{"formula": "AlRu", "sg": "No. 221", "case": "vacancy-mediated Nb diffusion, substitutional on the Al site, paired with V_Al", "xc": "optB86b-vdW on r2SCAN geometries", "remark": "not checked against measurements; the vacancy wasn't relaxed in its final electronic state; in the lowest pair an atom of Ru has filled the Al vacancy and left its own site empty", "solute-vacancy binding energy (positive if they attract) [eV]": -0.06}
{"formula": "ZrN", "sg": "No. 225", "case": "vacancy-mediated Pd diffusion, substitutional on the N site, paired with V_N", "xc": "PBEsol on r2SCAN geometries", "remark": "not checked against measurements", "solute-vacancy binding energy (positive if they attract) [eV]": 0.04}
{"formula": "ZrB2", "sg": "No. 191", "case": "vacancy-mediated Si diffusion, substitutional on the Zr site, paired with V_Zr", "xc": "r2SCAN", "remark": "not checked against measurements; may not be converged with the cell's size", "solute-vacancy binding energy (positive if they attract) [eV]": 1.20}
{"formula": "MoSi2", "sg": "No. 139", "case": "vacancy-mediated Rh diffusion, from substitutional Rh on the Si sublattice plus an Si vacancy, the most stable pair having Rh on an Mo site", "xc": "optB86b-vdW on r2SCAN geometries", "remark": "not checked against measurements; may not be converged with the cell's size; the host rearranges differently round the pair and the lone vacancy", "solute-vacancy binding energy (positive if they attract) [eV]": 0.83}
{"formula": "RuTi", "sg": "Pm-3m", "case": "Au migration by the vacancy mechanism, on Ti's site, paired with a vacancy of Ti", "xc": "RPBE on r2SCAN geometries", "remark": "not checked against measurements; may not be converged with the cell's size", "solute-vacancy binding energy (positive if they attract) [eV]": -0.31}
{"formula": "AlRh", "sg": "No. 221", "case": "vacancy-mediated vanadium diffusion, substitutional on the Rh site, paired with V_Rh", "xc": "RPBE on r2SCAN geometries", "remark": "not checked against measurements", "solute-vacancy binding energy (positive if they attract) [eV]": 0.07}
{"formula": "AlMo3", "sg": "No. 223", "case": "vacancy-mediated K diffusion, substitutional on the Mo site, paired with V_Mo", "xc": "PBEsol on r2SCAN geometries", "remark": "not checked against measurements", "solute-vacancy binding energy (positive if they attract) [eV]": 2.51}
{"formula": "AlIr", "sg": "No. 221", "case": "vacancy-mediated Co diffusion, substitutional on the Ir site, paired with V_Ir", "xc": "PBEsol on r2SCAN geometries", "remark": "not checked against measurements; may not be converged with the cell's size", "solute-vacancy binding energy (positive if they attract) [eV]": -0.15}
{"formula": "Ti2AlC", "sg": "P63/mmc", "case": "Sb migration by the vacancy mechanism, on Al's site, paired with a vacancy of Al", "xc": "r2SCAN", "remark": "not checked against measurements", "solute-vacancy binding energy (positive if they attract) [eV]": 0.28}
{"formula": "Ni2Al3", "sg": "P-3m1", "case": "Nb migration by the vacancy mechanism, on Al's site, paired with a vacancy of Al", "xc": "r2SCAN", "remark": "not checked against measurements; a structure wasn't relaxed in its final electronic state", "solute-vacancy binding energy (positive if they attract) [eV]": 0.41}
{"formula": "NbSi2", "sg": "No. 180", "case": "vacancy-mediated Na diffusion, substitutional on the Si site, paired with V_Si", "xc": "optB86b-vdW on r2SCAN geometries", "remark": "not checked against measurements", "solute-vacancy binding energy (positive if they attract) [eV]": 0.63}
{"formula": "AlOs", "sg": "No. 221", "case": "vacancy-mediated Ca diffusion, substitutional on the Os site, paired with V_Os", "xc": "PBEsol on r2SCAN geometries", "remark": "not checked against measurements", "solute-vacancy binding energy (positive if they attract) [eV]": 0.37}